the gas-phase dissociative electron attachment e⁻ + AlH(NH2)2 → AlH(NH2) + NH2⁻; B2GP-PLYP-D3(BJ)//ωB97X-D3(BJ) (remark: not checked against measurements); thermochemical reaction threshold ΔE(0 K) 3.92 eV
the gas-phase dissociative electron attachment e⁻ + HfClBr2 → HfClBr + Br⁻; CCSD(T)//ωB97X-D3(BJ) (remark: not checked against measurements); thermochemical reaction threshold ΔE(0 K) 1.15 eV
adsorbed NH3 on Co/Si-terminated CoSi(100); r2SCAN+rVV10//rev-vdW-DF2 (remark: the same calculation in rev-vdW-DF2 missed its lab check; the slab's lower magnetic state isn't used); adsorption energy ΔE_ads (exothermic negative) -1.38 eV
oxidation of the Si-Si bond in the silicon cluster model Si(SiH3)F2-SiH3 by Br2 in aqueous solution, 3 extra explicit waters, c(etchant) = 1 mol/L, oxidation in one step; r2SCAN-D4/SMD//B3LYP-D4 (remark: this method missed its lab check; the change with temperature is unreliable); log10 of the per-bond transition state theory rate in s⁻¹ at 80 °C in 1 M etchant 1.8